When ordered AlP$_{0.5}$Sb$_{0.5}$ in Pmm2, no. 25 is calculated with GGA-PBEsol, the Debye temperature Θ$_{D}$ from the average sound velocity is 364.5 K.
We ran PET-OMat-S (machine-learned potential) on Ga$_{2}$InAl$_{2}$P$_{3}$As$_{2}$ in Cm, no. 8 and found that its compression modulus is 68 GPa.
We ran GGA-PBEsol on a freestanding sheet of Ga$_{6}$Te$_{3}$SeS$_{2}$ and found that its mean nearest-neighbour distance is 2.478 Å, its thickness excluding van der Waals radii is 4.927 Å, its unit-cell edge length a is 6.676 Å, its mean interatomic distance between selenium and its 3 nearest neighbouring atoms is 2.529 Å and its mean interatomic distance between sulfur and its 3 nearest neighbouring atoms is 2.411 Å.
When Al$_{5}$Ag in C2/m, no. 12 is calculated with GGA-PBEsol, the calculated band gap is 0.00 eV.
We ran GGA-PBE on a (11$\bar{2}$0)-oriented surface of NiCoGeSi$_{3}$ in R3m, no. 160 (5.8 Å film) and found that its average DOS within approximately ±0.2 eV of the Fermi level is 0.642 states/eV per atom.
When ordered Ta$_{0.5}$Nb$_{0.5}$C in P4/mmm, no. 123 is calculated with GGA-PBEsol, the ΔH$_{f}$ is -0.66 eV per atom.
When a sheet of CrSBr in Pmmn (2 layers) is calculated with MS2, the ionization energy is 6.44 eV.
When a neutral vacant Pt site (Va$_\text{Pt}$) (site 2 of 3) in Al$_{2}$Zn$_{3}$Pt$_{3}$ in Pm, no. 6 (32-atom cell, from the pure elements) is calculated with r2SCAN+SOC (remark: doubtful: it includes the strain energy of another functional's geometry), the defect formation energy is 1.58 eV.
When MgScAlO4 in R3m is calculated with HSEsol, the calculated maximum bandgap in the neighbourhood of the Fermi energy is 5.801 eV and the calculated E$_{gap}$ (HOMO-LUMO) is 5.801 eV.
We ran PET-OMAD-S (machine-learned potential) on a (100)-oriented surface of lead bromide in P4$_{2}$/mnm, no. 136 (14.1 Å film) and found that its surface energy is 0.14 J m⁻².
When GaIn$_{2}$As$_{2}$Sb in Cm, no. 8 is calculated with GGA-PBE, the unit-cell edge length a is 7.597 Å, the cell length b is 13.07 Å and the c is 4.384 Å.
When a Mo-for-Ta substitution (Mo$_\text{Ta}$) (site 1 of 3) in Ta$_{6}$ZrC$_{7}$ in R$\bar{3}$m, no. 166 (16.7% Mo) is calculated with r²SCAN, the average DOS within approximately ±0.4 eV of the Fermi level is 0.313 states/eV per atom.
When a (11$\bar{2}$0)-oriented surface of CuAu in P$\bar{6}$m2, no. 187 (8.6 Å film) is calculated with PBEsol+D3(BJ) (remark: doubtful: it includes the strain energy of another functional's geometry), the surface energy is 2.32 J m⁻².
We ran GGA-PBEsol on a neutral vacant Ti site (Va$_\text{Ti}$) in half-Heusler SnPtTi (24-atom cell, from the pure elements) and found that its defect formation energy is 3.93 eV.
We ran r²SCAN on a Bi-for-Ge substitution (Bi$_\text{Ge}$) (site 2 of 2) in ScGe$_{2}$SbTe$_{5}$ in P3m1, no. 156 (1 in 8) (remark: doubtful: it includes the strain energy of another functional's geometry) and found that its ΔE$_{sub}$ is 0.34 eV.
When a neutral Ge vacancy in SnGeO4 in Pmn21 (24-atom cell) is calculated with mBJ, the total spin moment m$_{s}$ of the cell is 4 μB and the maximum site-projected spin moment is 0.763 μB.